[AM05] Co3PdNi3 (space group R3): electronic DOS in a window of about ±0.2 eV centered on the Fermi energy = 1.037 states/eV per atom, spin polarization near E_F = -72.21 %, highest spin magnetic moment among all atomic sites = 1.798 μB
[LAK] Ge₂SiC (space group Cm, monoclinic): electronic DOS in a window of about ±0.2 eV centered on the Fermi energy = 0.115 states/eV per atom
[LDA] Fe₂Au₃Ni₃ (space group P4̄m2, tetragonal): electronic DOS in a window of about ±0.2 eV centered on the Fermi energy = 1.329 states/eV per atom, spin polarization near E_F = -75.71 %, highest spin magnetic moment among all atomic sites = 2.928 μB
[r²SCAN] SnPb2SiGe4 (space group Amm2) (remark: doubtful: the average over energy may be far from the value at the Fermi level itself, and can even change the other way): electronic DOS in a window of about ±0.2 eV centered on the Fermi energy = 0.069 states/eV per atom
[PBEsol] InAl₃Sb₄ (space group Pmm2, orthorhombic): electronic DOS in a window of about ±0.2 eV centered on the Fermi energy = 0.615 states/eV per atom
[PBEsol] Zr₅Al₂C₃ (space group R3̄m, rhombohedral), ε_[112̄0] = +1.5%, uniaxial: electronic DOS in a window of about ±0.2 eV centered on the Fermi energy = 0.299 states/eV per atom, E(ε) − E(0) = 3.008 meV/atom, uniaxial tensile stress (negative in compression) = 3.943 GPa
[PW91] TiGeSi (space group Fdd2), +3.6% shear strain between [100] and [001]: electronic DOS in a window of about ±0.2 eV centered on the Fermi energy = 0.351 states/eV per atom
[PBEsol] 4H-Ag (space group P6₃/mmc, hexagonal): electronic DOS in a window of about ±0.2 eV centered on the Fermi energy = 0.272 states/eV per atom, average v_F = 13.60 10⁵ m/s, ΔE (vs. R3̄m phase) = 0.37 meV/atom
[WC] HfNbSi4 (space group Amm2): electronic DOS in a window of about ±0.2 eV centered on the Fermi energy = 0.467 states/eV per atom
[PBEsol] Ir2PtNiSi4 (space group Amm2), -3.6% biaxial strain in the (010) plane, other dimensions held: electronic DOS in a window of about ±0.2 eV centered on the Fermi energy = 0.302 states/eV per atom, E(ε) − E(0) = 64.08 meV/atom, avg. in-plane stress (+ = tension) = -23.61 GPa
[LDA (VWN)] Pt₃TeSe₅ (space group P3m1, trigonal), biaxial ε_∥ = +2.4%, (0001) plane (remark: doubtful): electronic DOS in a window of about ±0.2 eV centered on the Fermi energy = 0.359 states/eV per atom
[PBEsol] LuPtBi (space group P4₂/mmc, tetragonal): electronic DOS in a window of about ±0.2 eV centered on the Fermi energy = 0.456 states/eV per atom
[PBE] TaNbP₂ (space group Pmm2, orthorhombic): electronic DOS in a window of about ±0.2 eV centered on the Fermi energy = 0.190 states/eV per atom
[PBEsol] Pt₄Pd (space group C2/m, monoclinic), biaxial ε_∥ = -0.5%, (001) plane: electronic DOS in a window of about ±0.2 eV centered on the Fermi energy = 1.812 states/eV per atom, E(ε) − E(0) = 0.565 meV/atom, avg. in-plane stress (+ = tension) = -1.402 GPa
[PBE] Sr₂ZrNbO₆ (space group P4/mmm, tetragonal): electronic DOS in a window of about ±0.2 eV centered on the Fermi energy = 0.257 states/eV per atom
[PBE] SrZn₂Ge₂ (space group I4/mmm, tetragonal), biaxial ε_∥ = +1%, (001) plane: electronic DOS in a window of about ±0.2 eV centered on the Fermi energy = 0.234 states/eV per atom, E(ε) − E(0) = 1.156 meV/atom, avg. in-plane stress (+ = tension) = 0.875 GPa